Calculated properties

r²SCAN+D4 gives ScSb24As7S48 in Cm, no. 8 a crystal density of 4.31 g/cc and a formation energy ΔEcp relative to the most competing phases of 21 meV per atom.
optB86b-vdW gives Zr2SiAsTe2 in P-4m2, no. 115 a crystal density of 6.51 g/cc, a formation energy ΔEcp relative to the most competing phases of 6 meV per atom and a D(EF) of 0.26 per eV per atom.